Q: What does r2SCAN give for intermetallic Y3Cu2Ag4 [C2/m]?
A: The PDOS(E_F) of yttrium 4d orbitals per eV per atom of Y is 1.19, the PDOS(E_F) of copper 3d orbitals per eV per atom of Cu is 0.081 and the PDOS(E_F) of silver 4d orbitals per eV per atom of Ag is 0.046.

Q: What does r2SCAN give for intermetallic Y2RhPdGa4 [Amm2]?
A: The electronic density of states at the Fermi level N(E_F) is 0.51 per eV per atom.

Q: What does r2SCAN give for intermetallic MgIn3Ga [P-1]?
A: The plasma frequency is 6.75 eV, the Fermi-surface rms average of v_F is 10.5 ×10⁵ m/s, the ρ·λ is 12.0 ×10⁻¹⁶ Ω m², the lowest plasma frequency ω_p is 5.68 eV, the maximum plasma frequency is 7.36 eV and the ρλ product along the best axis is 10.6 ×10⁻¹⁶ Ω m².

Q: What does r2SCAN give for Fe3Si (triiron silicide) [Pm-3n]?
A: The Im ε_inter at ħω = 3 eV is 12 and the Im ε_inter at ħω = 5 eV is 5.4.

Task: estimate the r2SCAN result for intermetallic La3Pt2Ga4 [C2/m].
Answer: product of resistivity and electron mean free path along the least favourable axis 55.9 ×10⁻¹⁶ Ω m²

Q: What does r2SCAN give for the strontium magnesium tin germanide Sr2Mg4SnGe3 [P-4m2]?
A: The mean imaginary part of the interband dielectric function from 800 to 2500 nm is 6.7.

Q: What does r2SCAN give for the palladium gallium antimonide Pd6GaSb2 [P-62m]?
A: The real permittivity ε′ at 633 nm is -1.2 and the imaginary part of the dielectric constant at a wavelength of 633 nm is 28.

Task: estimate the r2SCAN result for Sc5SbAs4 [I4/m] (remark: metallic, and in good metals electrons carry most of the heat).
Answer: B/G ratio 1.57, longitudinal sound velocity 5.65 km s⁻¹, sound velocity v_T (shear mode) 3.32 km s⁻¹, mean acoustic wave velocity 3.68 km s⁻¹, Debye temperature T_D 394 K and glass limit of κ_lat 0.88 W/mK

Q: What does r2SCAN give for the yttrium manganese carbide Y2MnC4 [P-1]?
A: The bulk elastic modulus is 126 GPa.

Task: estimate the r2SCAN+rVV10 result for the calcium bismuth telluride Ca3BiTe [Cmce].
Answer: V_zz(Bi) 16.5 ×10²¹ V/m², EFG asymmetry parameter η at the Bi site 0.37, magnitude of the Bi quadrupole coupling constant 168 MHz, position of the highest-frequency peak in the bismuth NQR spectrum 27.7 MHz, V_zz(Te) 8.77 ×10²¹ V/m² and EFG asymmetry parameter η at the Te site 0.05

Q: What does r2SCAN give for intermetallic ZnGa6Al12 [R-3]?
A: The energy width ΔE of the hyperbolic window is 0.00 eV and the mean imaginary part of the interband dielectric function from 800 to 2500 nm is 131.

Task: estimate the r2SCAN+rVV10 result for C10H18Cl4CuN4 [P-1].
Answer: copper site moment 0.58 Bohr magnetons

Q: What does r2SCAN give for intermetallic Zr2RuZn [P4/mmm]?
A: The formation enthalpy is -0.5 eV per atom.

Q: What does r2SCAN+rVV10 give for C14H10N2O4PtS4 [P-1]?
A: The average net Bader charge per N atom is -1.38 e, the average net Bader charge per H atom is 0.22 e, the average net Bader charge per Pt atom is 0.25 e, the average net Bader charge per C atom is 0.39 e, the average net Bader charge per O atom is -1.19 e and the average net Bader charge per S atom is -0.09 e.

Task: estimate the r2SCAN result for CaPdPt3B [P6/mmm].
Answer: small-sphere absorption in water over the 400–700 nm range 17 μm²/μm³ and small-sphere absorption in water over the 700–1350 nm range 5.2 μm²/μm³

Q: What does r2SCAN+rVV10 give for Fr3SbH2 [P-1]?
A: The calculated E_g is 1.4 eV.